Simulation summary

Task: estimate the rev-vdW-DF2//r2SCAN+rVV10 result for the reaction SiH4(g) + H* → SiH3* + H2(g) (exchange with a surface group; the molecule's Si atom gives one of its own H atoms to the leaving group, and takes the surface's) at a surface Si atom that is rebonded to a step on hydrogen-terminated Si(001)-2×1 surface with SB steps in the rebonded configuration (4.73 nm² simulation cell) (remark: not checked against measurements).
Answer: adsorption energy of the reactant before it reacts (negative values mean binding) -0.20 eV, E_rxn (separated products vs. separated reactants) -0.21 eV, energy of the adsorbed products relative to the separated reactants, before desorption -0.27 eV and desorption energy E_des (gaseous product) 0.06 eV

Q: What does RPBE//r2SCAN+rVV10 give for the etch step (*O)3SiF + CH3F(g) → (*O)2SiF2 + *OCH3 (CH3F breaking the Si-O back bond) on α-cristobalite SiO2(101) at a single-silanol coverage of 4.9 groups/nm² (lateral cell size: 1.63 nm²) (remark: not checked against measurements)?
A: The ΔE_ads prior to reaction (< 0 when bound) is -0.06 eV and the reaction energy from separated reactants to product is 1.04 eV.

Q: What does rev-vdW-DF2//r2SCAN+rVV10 give for the reaction Si3H8(g) → SiH(SiH3)2* + H* (dissociative adsorption; SiH(SiH3)2 goes to the Ge atom and H to the Si atom) at the two atoms of one dimer (bare Si and bare Ge) on clean (001) surface of silicon with 2×1 periodicity (2.36 nm² simulation cell) (remark: not checked against measurements)?
A: The adsorption energy of the reactant before it reacts (negative values mean binding) is -0.83 eV and the reaction energy relative to the separated reactants is -2.22 eV.